1. Cu₂C₃S₃ (space group P1̄), Rh-for-S substitution (site 1 of 3), 1 out of 12: LDA (remark: doubtful: it includes the strain energy of another functional's geometry) energy of substitution 2.5 eV
2. HfScP₂ (space group I4₁/amd), Y-for-Hf substitution, 1 out of 8: MS-PBEl (remark: doubtful: it includes the strain energy of another functional's geometry) energy of substitution -0.8 eV
3. chalcopyrite AlCuSe₂ (space group I4̄2d), Pd-for-Cu substitution, 1 out of 16: SevenNet-0+D3(BJ) (machine-learned potential) energy of substitution 0.4 eV
4. AuBa₂ (space group I4/mmm), La-for-Ba substitution, 1 out of 18: PBEsol energy of substitution 0.3 eV
5. AlGa₂B₂As₅ (space group Cm), C-for-B substitution (site 1 of 2), 1 out of 12: PET-OMat-S+D3(BJ) (machine-learned potential) energy of substitution 2.6 eV
6. Co₈MoNb₂Ta (space group P4̄m2), vanadium-for-Nb substitution, 1 out of 4: PBEsol energy of substitution 0.3 eV
7. Zn₃PtCa₃ (space group P1̄), Fe-for-Pt substitution, 1 out of 4: PBEsol energy of substitution 3.0 eV
8. CrTa₂B₆ (space group P6/mmm), C-for-B substitution (site 1 of 2), 1 out of 24: BEEF-vdW (remark: doubtful: it includes the strain energy of another functional's geometry) energy of substitution 2.8 eV
9. HfGeO₄ (space group P4/nbm), Sc-for-Hf substitution, 1 out of 8: r2SCAN energy of substitution 2.8 eV
10. Ga₇N₂P₂As₃ (space group P1), S-for-N substitution (site 2 of 2), 1 out of 4: AM05 (remark: doubtful: it includes the strain energy of another functional's geometry) energy of substitution -0.8 eV
11. CdZnI4 (space group P-4m2), Br substituting for I (next to 2 Cd), 1 in 16: MACE-MPA-0+D3(BJ) (machine-learned potential) energy of substitution -0.3 eV
12. Zn₂IrTa (space group F4̄3m), Ni-for-Zn substitution (next to 4 Ir and 4 Zn), 1 out of 16: HSE06 (remark: doubtful: it includes the strain energy of another functional's geometry) energy of substitution 1.3 eV
13. LaPd4Ga (space group Cmmm), Zn substituting for Ga, 1 in 6: PBEsol energy of substitution 0.6 eV
14. AgIn5S4Se4 (space group P-42m), Al substituting for In (next to 2 S and 2 Se), 1 in 10: MS1 (remark: doubtful: it includes the strain energy of another functional's geometry) energy of substitution -1.1 eV
15. BSeS (space group P-1), Sb substituting for Se, 1 in 12: r2SCAN+D3(BJ) energy of substitution 1.2 eV
16. SnNb₃S₆ (space group P6₃22), Ta-for-Nb substitution (site 2 of 2), 1 out of 12: r2SCAN+SOC (remark: doubtful: it includes the strain energy of another functional's geometry) energy of substitution 0.2 eV
17. Zn₅Hg₃S₆Se₂ (space group P3m1), Au-for-Hg substitution (site 3 of 3), 1 out of 9: r2SCAN+SOC (remark: doubtful: it includes the strain energy of another functional's geometry) energy of substitution 0.8 eV
18. FeCsF₄ (space group Pbcm), Ba-for-Cs substitution, 1 out of 4: PBEsol (remark: not the ground state) energy of substitution -3.2 eV
19. Rh₆HfGe₃P (space group P6̄m2), Sn-for-Ge substitution, 1 out of 9: r2SCAN energy of substitution 0.8 eV
20. NiSi₂ (space group Fm3̄m), Be-for-Ni substitution, 1 out of 8: PBEsol energy of substitution 2.1 eV
21. Pt₆Ca₂Si₃ (space group P31m), Sn-for-Si substitution, 1 out of 9: r2SCAN+D3(BJ)-ATM energy of substitution 1.2 eV
22. Ge₂N₂O (space group Cm), Na-for-Ge substitution, 1 out of 12: PET-OMat-S (machine-learned potential) energy of substitution 6.1 eV
23. GaTa₆Sb (space group Pm3̄), Sc-for-Ta substitution, 1 out of 24: MACE-MPA-0 (machine-learned potential) energy of substitution -0.1 eV
24. Al₄Co₂TaTi (space group Pmm2), Mo-for-Ta substitution, 1 out of 4: r2SCAN energy of substitution -0.2 eV
25. 2H-WS₂, Si-for-W substitution, 1 out of 8: MACE-MPA-0+D3(BJ) (machine-learned potential) energy of substitution 2.9 eV
26. Cs2AlF5 (space group P4/mmm), Ga substituting for Al, 1 in 4: MACE-MPA-0 (machine-learned potential) energy of substitution 3.3 eV
27. GaPdRh (space group I4mm), Cd-for-Pd substitution, 1 out of 9: r2SCAN energy of substitution 0.4 eV
28. Al₂GaY (space group P4/mmm), In-for-Al substitution, 1 out of 16: r2SCAN energy of substitution 0.1 eV
29. GaIn₃Pt₂Ca₂ (space group Cm), Ta-for-Ca substitution (next to 3 Ga, 7 In and 3 Pt), 1 out of 8: PBEsol energy of substitution 2.8 eV
30. Pb₃MgS₂Se₂ (space group R3m), Bi-for-Pb substitution (next to 6 S), 1 out of 12: revTPSS (remark: doubtful: it includes the strain energy of another functional's geometry) energy of substitution 1.0 eV
31. Ge₃Si (space group P2₁/m), Ga-for-Ge substitution (site 4 of 6), 1 out of 24: r2SCAN+SOC energy of substitution 0.2 eV
32. La3Ga4Cl (space group I4/mcm), S substituting for Cl, 1 in 4: r2SCAN+rVV10 energy of substitution -0.7 eV